Calculated properties

Crystal; System; Method; Remark; Energy change on moving the solute from an interstitial site in bulk W to the most stable segregation site [eV]
O segregated at the Σ9 (114)[1-10] symmetric tilt grain boundary in bcc W; one solute per 0.85 nm² of boundary area; DFT-PBEsol; the same calculation in r2SCAN missed its lab check; -2.97